| formula | symmetry | method | remark | calculated binding energy of the exciton associated with the optical gap [eV] |
|---|---|---|---|---|
| In2SrP2 | No. 194 | the Wannier-Mott model (on r2SCAN's masses and permittivity) | by the Wannier-Mott model | 0.01 |
| Ca2Ge | Pnma | the Wannier-Mott model (on r2SCAN's masses and permittivity) | by the Wannier-Mott model | 0.01 |
| SnAg2K2Se4 | No. 13 | the Wannier-Mott model (on r2SCAN's masses and permittivity) | by the Wannier-Mott model | 0.07 |
| BaB2Se6 | Cmce | the Wannier-Mott model (on r2SCAN's masses and permittivity) | by the Wannier-Mott model | 0.11 |